We ran r2SCAN shifted to the HSE06 gap on SrRuO4F [C2/m] and found that its refractive index in the long-wavelength limit is 2.01, its high-frequency dielectric constant is 4.04, its index of refraction n for 589 nm light is 2.03, its double refraction at long wavelengths is 0.098, its Δn(589 nm) is 0.279 and its E_onset (direct absorption, α = 1/μm) is 1.70 eV.
When cadmium manganese selenide (Cd2MnSe3) [Cc] is calculated with r2SCAN+rVV10 shifted to the HSE06 gap, the refractive index in the long-wavelength limit is 2.44, the high-frequency dielectric constant is 5.93, the index of refraction n for 589 nm light is 2.76, the double refraction at long wavelengths is 0.003, the Δn(589 nm) is 0.032 and the E_onset (direct absorption, α = 1/μm) is 2.09 eV.
When Ba2(O2)F6 [P-1] is calculated with r2SCAN shifted to the HSE06 gap, the refractive index in the long-wavelength limit is 1.82, the high-frequency dielectric constant is 3.31, the index of refraction n for 589 nm light is 2.37, the double refraction at long wavelengths is 0.780, the Δn(589 nm) is 1.910 and the E_onset (direct absorption, α = 1/μm) is 2.31 eV.
When Ba4AsSe2I [P2/m] is calculated with r2SCAN+rVV10 shifted to the HSE06 gap, the refractive index in the long-wavelength limit is 2.43, the high-frequency dielectric constant is 5.88, the index of refraction n for 589 nm light is 2.56, the double refraction at long wavelengths is 0.085, the Δn(589 nm) is 0.204 and the E_onset (direct absorption, α = 1/μm) is 1.20 eV.
We ran r2SCAN+rVV10 shifted to the HSE06 gap on C3H9N9O2 [P21] and found that its refractive index in the long-wavelength limit is 1.74, its high-frequency dielectric constant is 3.04, its index of refraction n for 589 nm light is 1.79, its double refraction at long wavelengths is 0.364, its Δn(589 nm) is 0.401 and its V_d is 23.
When Bi5O7I [Ibca] is calculated with r2SCAN shifted to the HSE06 gap + spin-orbit coupling, the refractive index in the long-wavelength limit is 2.38, the high-frequency dielectric constant is 5.68, the index of refraction n for 589 nm light is 2.52, the double refraction at long wavelengths is 0.050, the Δn(589 nm) is 0.071 and the V_d is 13.
We ran r2SCAN shifted to the HSE06 gap on lithium uranium sulfide (Li5US5) [C2/m] and found that its refractive index in the long-wavelength limit is 2.22, its high-frequency dielectric constant is 4.95, its index of refraction n for 589 nm light is 2.37, its double refraction at long wavelengths is 0.035, its Δn(589 nm) is 0.050 and its E_onset (direct absorption, α = 1/μm) is 3.10 eV.
When lithium neptunium beryllium hydride (LiNpBe2H8) [P-3m1] is calculated with r2SCAN shifted to the HSE06 gap, the refractive index in the long-wavelength limit is 1.97, the high-frequency dielectric constant is 3.88, the index of refraction n for 589 nm light is 2.08, the double refraction at long wavelengths is 0.085, the Δn(589 nm) is 0.157 and the E_onset (direct absorption, α = 1/μm) is 2.56 eV.
When rubidium gold gallium hydride (Rb2AuGaH6) [Cm] is calculated with r2SCAN shifted to the HSE06 gap, the refractive index in the long-wavelength limit is 1.78, the high-frequency dielectric constant is 3.17, the index of refraction n for 589 nm light is 1.83, the double refraction at long wavelengths is 0.015, the Δn(589 nm) is 0.009 and the V_d is 22.
When La2Nd2O4Se3 [Amm2] is calculated with r2SCAN shifted to the HSE06 gap, the refractive index in the long-wavelength limit is 2.63, the high-frequency dielectric constant is 6.93, the index of refraction n for 589 nm light is 3.23, the double refraction at long wavelengths is 1.011, the Δn(589 nm) is 2.191 and the E_onset (direct absorption, α = 1/μm) is 2.29 eV.
We ran r2SCAN shifted to the HSE06 gap on K4AcNp3O12 [Im-3m] and found that its refractive index in the long-wavelength limit is 1.99, its high-frequency dielectric constant is 3.96, its index of refraction n for 589 nm light is 2.07, its V_d is 13, its E_onset (direct absorption, α = 1/μm) is 2.93 eV and its calculated onset–gap separation (E_onset − E_gap) is 0.16 eV.
We ran r2SCAN+rVV10 shifted to the HSE06 gap on Li2AgSbBr6 [R3] and found that its refractive index in the long-wavelength limit is 2.22, its high-frequency dielectric constant is 4.95, its index of refraction n for 589 nm light is 2.37, its double refraction at long wavelengths is 0.008, its Δn(589 nm) is 0.008 and its V_d is 10.
When NaHSe2 [P1] is calculated with r2SCAN shifted to the HSE06 gap, the refractive index in the long-wavelength limit is 2.31, the high-frequency dielectric constant is 5.32, the index of refraction n for 589 nm light is 3.11, the double refraction at long wavelengths is 0.682, the Δn(589 nm) is 2.197 and the E_onset (direct absorption, α = 1/μm) is 2.12 eV.
We ran r2SCAN+rVV10 shifted to the HSE06 gap on C11H15NO [P-1] and found that its refractive index in the long-wavelength limit is 1.68, its high-frequency dielectric constant is 2.81, its index of refraction n for 589 nm light is 1.70, its double refraction at long wavelengths is 0.231, its Δn(589 nm) is 0.258 and its V_d is 33.
We ran r2SCAN+rVV10 shifted to the HSE06 gap on C15H15N3O3S [P-1] and found that its refractive index in the long-wavelength limit is 1.78, its high-frequency dielectric constant is 3.17, its index of refraction n for 589 nm light is 1.83, its double refraction at long wavelengths is 0.276, its Δn(589 nm) is 0.325 and its V_d is 20.
We ran r2SCAN+rVV10 shifted to the HSE06 gap on cadmium indium plutonium bromide (CdInPuBr6) [P-31c] and found that its refractive index in the long-wavelength limit is 1.93, its high-frequency dielectric constant is 3.73, its index of refraction n for 589 nm light is 1.99, its double refraction at long wavelengths is 0.020, its Δn(589 nm) is 0.021 and its E_onset (direct absorption, α = 1/μm) is 2.77 eV.